Crystal	Space group	Functional	Result	measured
Cs2WO4	I-42m	HSE12	elastic constant C33 15.29 GPa; elastic constant C44 1.56 GPa; Poisson's ratio (Hill) 0.423; isotropic aggregate VP 2.198 km s⁻¹; polycrystalline shear wave velocity 0.805 km s⁻¹; Debye characteristic temperature from elastic data 84.63 K	-
TaMo3S4Se4	P3m1	r²SCAN+D3(BJ)	elastic constant C33 55.31 GPa; elastic constant C44 14.62 GPa; Poisson's ratio (Hill) 0.235	-
Sc2PdAl3	R-3m	PBEsol	elastic constant C33 224.1 GPa; elastic constant C44 66.28 GPa; Poisson's ratio (Hill) 0.237; isotropic aggregate VP 6.714 km s⁻¹; polycrystalline shear wave velocity 3.941 km s⁻¹; Debye characteristic temperature from elastic data 503.8 K	-
Ti2Zn2NiCuAl2	P-4m2	PBEsol	elastic constant C33 174.1 GPa; elastic constant C44 90.69 GPa; Poisson's ratio (Hill) 0.327; isotropic aggregate VP 5.873 km s⁻¹; polycrystalline shear wave velocity 2.976 km s⁻¹; Debye characteristic temperature from elastic data 416.3 K	-
Pb3S2Se	P-3m1	PBEsol	elastic constant C33 83.19 GPa; elastic constant C44 50.07 GPa; Poisson's ratio (Hill) 0.267; isotropic aggregate VP 3.559 km s⁻¹; polycrystalline shear wave velocity 2.008 km s⁻¹; Debye characteristic temperature from elastic data 222.9 K	-
ordered Ta0.5Nb0.5Pd	P4/mmm	PBEsol	elastic constant C33 357.6 GPa; elastic constant C44 127.2 GPa; Poisson's ratio (Hill) 0.333	-
TaNb5Co2	I4/mmm	PBEsol	elastic constant C33 288.7 GPa; elastic constant C44 44.62 GPa; Poisson's ratio (Hill) 0.397; isotropic aggregate VP 5.109 km s⁻¹; polycrystalline shear wave velocity 2.112 km s⁻¹; Debye characteristic temperature from elastic data 284.1 K	-
ScY3Ag2	P4/mmm	PBEsol	elastic constant C33 79.62 GPa; elastic constant C44 39.24 GPa; intraband plasma frequency ωp (isotropic average) 3.156 eV; intraband plasma energy for polarisation parallel to the basal plane 3.669 eV; ρ × λ (directional average) 16.60 10⁻¹⁶ Ω m²; ρ0λ within the basal plane 12.47 10⁻¹⁶ Ω m²	-
Ba2SrIn2	P-3m1	PBEsol	elastic constant C33 37.33 GPa; elastic constant C44 10.08 GPa; intraband plasma frequency ωp (isotropic average) 1.986 eV; intraband plasma energy for polarisation parallel to the basal plane 2.007 eV; unscreened plasma frequency along c 1.943 eV; ρ × λ (directional average) 42.53 10⁻¹⁶ Ω m²	-
Nb3WS8	R3m	rVV10	elastic constant C33 55.63 GPa; elastic constant C44 10.48 GPa; Poisson's ratio (Hill) 0.268	-
W4VRu	P4/mmm	PBEsol	elastic constant C33 430.4 GPa; elastic constant C44 107.6 GPa; intraband plasma frequency ωp (isotropic average) 4.070 eV; intraband plasma energy for polarisation parallel to the basal plane 4.371 eV; unscreened plasma frequency along c 3.388 eV; ρ × λ (directional average) 10.38 10⁻¹⁶ Ω m²	-
GePbS4	I-4	PBEsol	elastic constant C33 31.37 GPa; elastic constant C44 15.41 GPa; Poisson's ratio (Hill) 0.256; isotropic aggregate VP 2.358 km s⁻¹; polycrystalline shear wave velocity 1.351 km s⁻¹; Debye characteristic temperature from elastic data 150.7 K	-
Mg2LaPt2	I4/mmm	PBEsol	elastic constant C33 153.5 GPa; elastic constant C44 15.49 GPa; intraband plasma frequency ωp (isotropic average) 4.841 eV; intraband plasma energy for polarisation parallel to the basal plane 4.507 eV; unscreened plasma frequency along c 5.449 eV; ρ × λ (directional average) 14.48 10⁻¹⁶ Ω m²	-
In2GeSTe2	P3m1	PBEsol	elastic constant C33 56.13 GPa; elastic constant C44 16.36 GPa; Poisson's ratio (Hill) 0.356; isotropic aggregate VP 3.332 km s⁻¹; polycrystalline shear wave velocity 1.575 km s⁻¹; Debye characteristic temperature from elastic data 179.0 K	-
Hf4RuAl	I422	PBEsol	elastic constant C33 181.5 GPa; elastic constant C44 39.13 GPa; Poisson's ratio (Hill) 0.373; isotropic aggregate VP 3.892 km s⁻¹; polycrystalline shear wave velocity 1.749 km s⁻¹; Debye characteristic temperature from elastic data 219.7 K	-
ReAlSn	I4mm	PBEsol	elastic constant C33 306.4 GPa; elastic constant C44 153.4 GPa; Poisson's ratio (Hill) 0.215; isotropic aggregate VP 5.524 km s⁻¹; polycrystalline shear wave velocity 3.328 km s⁻¹; Debye characteristic temperature from elastic data 432.8 K	-
LuIrSi3	I4mm	PBEsol	elastic constant C33 252.6 GPa; elastic constant C44 56.67 GPa; Poisson's ratio (Hill) 0.330; isotropic aggregate VP 4.872 km s⁻¹; polycrystalline shear wave velocity 2.455 km s⁻¹; Debye characteristic temperature from elastic data 322.3 K	-
BaMgS2O8	R-3	PBEsol	elastic constant C33 66.11 GPa; elastic constant C44 39.54 GPa; Poisson's ratio (Hill) 0.239; isotropic aggregate VP 5.115 km s⁻¹; polycrystalline shear wave velocity 2.996 km s⁻¹; Debye characteristic temperature from elastic data 425.1 K	-
K2AsF5	I4mm	LDA	elastic constant C33 41.29 GPa; elastic constant C44 10.48 GPa; Poisson's ratio (Hill) 0.319; isotropic aggregate VP 3.541 km s⁻¹; polycrystalline shear wave velocity 1.827 km s⁻¹; Debye characteristic temperature from elastic data 245.2 K	-
TaMo7	I4/mmm	PBEsol	elastic constant C33 474.9 GPa; elastic constant C44 100.6 GPa; Poisson's ratio (Hill) 0.306; isotropic aggregate VP 6.169 km s⁻¹; polycrystalline shear wave velocity 3.264 km s⁻¹; Debye characteristic temperature from elastic data 434.9 K	-
In2BP3	I-4m2	PBEsol	elastic constant C33 154.9 GPa; elastic constant C44 48.66 GPa; Poisson's ratio (Hill) 0.297; empirical-model Hv 6.082 GPa; isotropic aggregate VP 5.503 km s⁻¹; polycrystalline shear wave velocity 2.959 km s⁻¹	-
TiNb2CN2	P-3m1	PBEsol	elastic constant C33 512.5 GPa; elastic constant C44 228.1 GPa; intraband plasma frequency ωp (isotropic average) 7.574 eV; intraband plasma energy for polarisation parallel to the basal plane 7.585 eV; unscreened plasma frequency along c 7.552 eV; ρ × λ (directional average) 6.540 10⁻¹⁶ Ω m²	-
aluminium phosphide (AlP)	P4_2/mnm	r2SCAN	elastic constant C33 174.3 GPa; elastic constant C44 39.87 GPa; Poisson's ratio (Hill) 0.313; empirical-model Hv 5.396 GPa; isotropic aggregate VP 7.643 km s⁻¹; polycrystalline shear wave velocity 3.988 km s⁻¹	AlP (F-43m): microindentation hardness 5.5 GPa
LaIr3Cu2	P6/mmm	PBEsol	elastic constant C33 334.3 GPa; elastic constant C44 87.60 GPa; intraband plasma frequency ωp (isotropic average) 3.539 eV; intraband plasma energy for polarisation parallel to the basal plane 3.505 eV; unscreened plasma frequency along c 3.607 eV; ρ × λ (directional average) 14.31 10⁻¹⁶ Ω m²	-